Calculated properties

1. In₂ZnGeN₄ (I4̄2m, tetragonal), (100) slab, slab thickness = 4.8 Å: HISS computed lowest direct bandgap 0.235 eV
2. SrSbAsO₆ (P312, trigonal), (112̄0) slab, slab thickness = 7.7 Å: SCAN+rVV10 EA 4.6 eV